B substituting for Si at the Σ3 (112)[1-10] symmetric tilt grain boundary in diamond-cubic Si, substituting on the most open Si site, charge -1, one solute atom per 1.45 nm² / r2SCAN meta-GGA (remark: not checked against measurements; no finite-size charge correction; its zero is rough, as the thin grains aren't like the bulk) / segregation energy from a substitutional site in bulk Si (negative if bound): 0.53 eV